{"compound": "diamond cubic Si", "system": "arsenic at a substitutional site complexed with platinum at a substitutional site, total magnetic moment 1 μB for q = 0 and 2 μB for q = -1", "method": "DFT-r2SCAN", "remark": "the spin is unsure; one charge would lose its carrier to a band; such values missed their lab check", "0 K emission peak width (FWHM) for capture of a VBM hole by the -1 charge state [eV]": 0.07}
{"compound": "cubic GaP", "system": "magnesium replacing gallium complexed with oxygen replacing phosphorus, charge -1, spin 1/2, about Cs symmetry, nucleus: Ga with 4 P at 2.36 to 2.37 Å, 3.9 Å from the atom with the most spin", "method": "DFT-HSE06", "Voronoi spin population of the atom [electrons]": 0.020, "s-orbital spin population in the atom's PAW sphere [electrons]": 0.006, "p contribution to the site's PAW-sphere spin magnetisation [electrons]": 0.008, "atomic d spin population ρd (PAW sphere) [electrons]": 0.004}
{"compound": "the gas-phase dissociative ionization e⁻ + SnEt4 → SnEt3⁺ + C2H5 + 2 e⁻", "method": "CCSD(T)//ωB97X-D3(BJ)", "remark": "not checked against measurements", "0 K thermochemical threshold energy [eV]": 8.98}
{"compound": "VSi2", "space_group": "P6222", "system": "bound P–vacancy pair, with the vacancy on the Si site,, P with 5 V and 9 Si neighbors", "method": "RPBE on rescaled r2SCAN geometries", "remark": "not checked against measurements", "binding energy Eb between the vacancy and the P interstitial (zero-point vibrations omitted, positive if binding is favourable) [eV]": 5.98, "zero-point-corrected vacancy binding energy E_bind of interstitial P (ZPE from r2SCAN, positive when binding is favorable) [eV]": 6.01}
{"compound": "initially bare Rh(111), after adsorbing 12.1 S per nm²", "system": "reaction S(g) → S(surface), 0.75 nm² cell", "method": "rev-vdW-DF2//r2SCAN+rVV10", "remark": "r2SCAN+rVV10 missed its lab check; a rebuilt layer, which a real surface needn't reach; r2SCAN+rVV10's magnetism here may be an artefact", "average ΔE of reaction over the coverage range from zero to the present coverage [eV]": -4.56}
{"compound": "amorphous HfO2 slab bearing 6.7 OH per square nanometer of surface", "system": "band of the bend of OH bonded to two Hf (the 2nd highest in wavenumber of 6 such; 2 modes per cell), cell covering 1.2 square nanometres", "method": "rev-vdW-DF2", "remark": "such values missed their lab check in r2SCAN+rVV10; one small patch, and a learned potential made the glass", "intensity-weighted average harmonic wavenumber [cm⁻¹]": 938}
{"compound": "reaction Si2H6* + F* → SiH3SiH2* + HF* on Si-terminated PtSi(011) (axes b < a < c) precovered with 5.1 F per nm²", "system": "1.58 nm² of surface per periodic cell", "method": "harmonic transition-state theory on rev-vdW-DF2", "remark": "this method missed its lab check on clean surfaces' barriers; the surface itself rearranges; only an estimate, as no saddle converged", "log10 of the reverse rate constant in s⁻¹ at 300 °C, per site at unit coverages": 2.0}
{"compound": "wurtzite-phase Zn0.67Mg0.33O(0001) layer between two palladium (111) contacts held at the same potential", "system": "single-domain film of 8 cation layers, minority cations ordered in zigzag chains, sharp interfaces, fcc Pd electrodes strained to the film lattice", "method": "spin-polarized r2SCAN+rVV10 on geometries relaxed without spin", "remark": "the same calculation in r2SCAN+rVV10 missed its lab check; sensitive to spin; includes any change in the interface's bonding", "switching-induced shift of the electron injection barrier (P away from minus toward the electrode) [eV]": -0.08}
{"compound": "HfSSe (S/Hf/Se, bottom to top) atop monolayer SnS2, AbC BaC stacking", "system": "site order bottom to top, uppercase = anion, coherently strained layers", "method": "rev-vdW-DF2", "remark": "not checked against measurements", "electrostatic potential jump from the vacuum below to the vacuum above [mV]": 7.2, "interlayer shear mode frequency in the rigid-layer approximation [cm⁻¹]": 17.0, "interlayer breathing mode frequency in the rigid-layer approximation [cm⁻¹]": 32.3}
{"compound": "zinc blende GaSb", "system": "manganese replacing gallium, q = -1, 5 unpaired spins", "method": "DFT-r2SCAN", "direction-independent on-site spring constant k of manganese [eV/Å²]": 7.1}
{"compound": "beta-Ga2O3", "space_group": "C2/m", "system": "Ca on Ga's site next to Sn on Ga's site, charge +1, spin 1/2, on the Ga site with 6 O at a mean 2.00 Å and the Ga site with 6 O at a mean 2.00 Å, about C1 symmetry, nucleus: O with 3 Ga at 1.84 to 1.97 Å, 2.78 Å from the atom with the most spin", "method": "DD-PBE0 on HSE06 geometries", "isotropic ¹⁷O HFCC [MHz]": -14.4, "uniaxial hyperfine constant b of the oxygen-17 nucleus (A∥ = a + 2b) [MHz]": -11.2, "¹⁷O quadrupole coupling constant [MHz]": 4.22, "Voronoi spin population of the atom [electrons]": 0.062}
{"compound": "In-Lu codoped zincblende AlN with 4.17% and 4.17% of the cations replaced, respectively", "system": "0 GPa, Al44In2Lu2N48 quasirandom supercell, single configuration", "method": "DFT-r2SCAN", "remark": "not checked against measurements", "relative energy with respect to the wurtzite phase [meV per formula unit]": 50.5}
{"compound": "P out-diffusion at the W(110) surface", "system": "P coverage 1.8 nm⁻², outward, lowest-energy site at 2.15–4.3 Å depth → lowest-energy surface site", "method": "RPBE on rescaled rev-vdW-DF2 geometries", "remark": "not checked against measurements; the saddle leads to a state with a displaced host atom; not the effective barrier, as the route passes a lower minimum that would trap the atom", "ETS − EIS without zero-point energy [eV]": 0.11}
{"compound": "amorphous In-Zn-O with In:Zn = 1:1", "system": "Zn atom (neighbours O at 1.93, 1.97 and 2.00 Å; H at 1.68 Å; nearest metal Zn at 2.77 Å; 1.68 Å from the defect) at an O vacancy holding one H (charge +1; as H on metal; the missing O was bonded to 1 In and 2 Zn; nearest metals Zn at 1.7 Å, Zn at 1.9 Å, In at 2.2 Å, Zn at 3.3 Å and Zn at 3.5 Å)", "method": "DFT-r2SCAN", "remark": "such values missed their lab check; a learned potential made the glass", "⁶⁷Zn quadrupolar coupling constant C_Q [MHz]": 16.6, "electric field gradient asymmetry parameter": 0.55}
{"compound": "beta-Si3N4", "space_group": "P63/m", "system": "C on Si's site next to Hf on Si's site, net spin 0 μB at charge -2 and 1 μB at charge -3", "method": "DFT-HSE06", "remark": "it has rearranged away from the named sites; such values missed their lab check", "E(q = -2, Req of q = -3) − E(q = -2, Req of q = -2) [eV]": 0.90, "Huang-Rhys parameter for charge state -2, from the relaxed geometry of charge state -3": 13, "effective mode energy in charge state -2, one-dimensional -2/-3 configuration coordinate [meV]": 60, "E(q = -3, Req of q = -2) − E(q = -3, Req of q = -3) [eV]": 0.83, "Huang-Rhys parameter for charge state -3, from the relaxed geometry of charge state -2": 12, "effective mode energy in charge state -3, one-dimensional -2/-3 configuration coordinate [meV]": 59}
{"compound": "amorphous In-Zn oxide (In:Zn = 1:5)", "system": "O atom (neighbours Zn at 1.95 Å (which has 4 O), Zn at 1.96 Å (5 O), Zn at 1.99 Å (4 O), In at 2.15 Å (4 O); 3.33 Å from the defect) at an O vacancy holding one H (charge 0; as H on metal; the missing O was bonded to 2 In and 1 Zn; nearest metals Zn at 2.0 Å, In at 2.1 Å, In at 2.6 Å, Zn at 2.8 Å and Zn at 3.0 Å)", "method": "LAK on r2SCAN geometries", "remark": "a learned potential made the glass; it may ionize in a larger cell; this form is never the stable one in HSE06", "s-orbital spin population in the atom's PAW sphere [electrons]": 0.003, "p spin population ρp inside the atom's PAW sphere [electrons]": 0.036}